Calculated properties

HfMnAu6 (C2/m, #12); DFT-r2SCAN; density of states within about 0.2 eV of the Fermi level 0.340 states/eV per atom; spin polarisation near the Fermi level -8.86 %; shear modulus (Hill average) 38.42 GPa; Young's modulus (Hill average) 106.3 GPa; largest spin moment on one atom 4.448 μB; Poisson's ratio (Hill average) 0.383
LaMnTiSn2 (I-4m2, #119); mBEEF (remark: doubtful: it includes the strain energy of another functional's geometry); formation energy -0.5 eV/atom
CrPt5 (Cmmm); MGGAC; density of states within about 0.2 eV of the Fermi level 1.012 states/eV per atom; spin polarisation near the Fermi level 38.39 %; largest spin moment on one atom 3.124 μB
Th2FeSnN2As2 (P-4m2, #115); MACE-MPA-0 (machine-learned potential); formation energy -0.9 eV/atom
LuScC3N6 (Cm, #8); TASK (remark: doubtful); hole mass (harmonic mean over directions) 1.478 m_e
MgCd2Zn3S6 (P3m1, #156), +1% biaxial strain in the (11-20) plane; GW (G0W0@PBE); calculated smallest direct gap 2.386 eV
AsOF (Cc, #9), at 4 GPa; rVV10 (remark: doubtful); hole mass (harmonic mean over directions) 1.405 m_e
ordered NiSi0.5Ge0.5 (Fm-3m, #225); DFT-r2SCAN (remark: without LO-TO splitting); highest zone-center phonon 225 cm-1
Zn4MnSe4Te (I-4); DFT-PBEsol; hole mass (harmonic mean over directions) 0.208 m_e; shear modulus (Hill average) 23.53 GPa; Young's modulus (Hill average) 62.38 GPa; elastic constant C11 85.63 GPa; elastic constant C12 43.67 GPa; elastic constant C13 49.74 GPa
LaCuSb2O7Cl (P4/mmm, #123), at 3 GPa; DFT-r2SCAN (remark: doubtful: the average over energy may be far from the value at the Fermi level itself, and can even change the other way); density of states within about 0.4 eV of the Fermi level 0.094 states/eV per atom
Y2SnN (P63/mmc); DFT-r2SCAN; volume 21 Å³/atom
Rh5GaP (P4/mmm); optB88-vdW; volume 14 Å³/atom
Ti2Fe3Al (P4/mmm, #123), +1% uniaxial strain along [001]; EAM (force field); volume 14 Å³/atom
CrPO4 (Cmcm), at 15 GPa; DFT-HSE06; magnetic moment 0.5 μB/atom
Ba3In2O6 (I4/mmm, #139), -1.6% biaxial strain in the (001) plane; SCAN0 (remark: doubtful); reflectance at 589 nm 10.04 %
InGaAl4Sb4P2 (Cm, #8); DFT-HSE06; onset of strong absorption (10 per μm) 2.691 eV; reflectance at 589 nm 31.29 %; refractive index at 589 nm 3.531; extinction coefficient at 589 nm 0.152; refractive index at 193 nm 1.148; extinction coefficient at 193 nm 2.666
UOS (P4/nmm, #129); PBEsol+U; largest spin moment on one atom 2.033 μB [lab value: ordered moment = 1.9 μB (for U, 4.2 K)]
ordered Ba0.5Sr0.5Ge2O3 (Amm2, #38); rSCAN; calculated smallest direct gap 1.724 eV
Hf5Zn (P4/mmm, #123); MACE-MPA-0 (machine-learned potential) (remark: without LO-TO splitting); highest zone-center phonon 148 cm-1
Cd2ScPd3 (P4/mmm, #123); PET-OMat-S (machine-learned potential); shear modulus (Hill average) 28.35 GPa; Young's modulus (Hill average) 78.20 GPa; elastic constant C11 124.3 GPa; elastic constant C12 114.4 GPa; elastic constant C13 85.66 GPa; elastic constant C33 149.9 GPa
Ba5Ga6 (P-6m2), on the lattice of Ba5Al6; rev-vdW-DF2; density of states within about 0.4 eV of the Fermi level 0.615 states/eV per atom
CoCuO4 (I4_1md, #109), at 8 GPa; MS0; density of states within about 0.4 eV of the Fermi level 0.447 states/eV per atom; spin polarisation near the Fermi level -41.12 %
Hf4BN3 (Pm-3m, #221); SevenNet-0 (machine-learned potential); formation energy -1.5 eV/atom
ordered MgSn0.5Si0.5N2 (I-4, #82); DFT-PBEsol; formation energy -0.8 eV/atom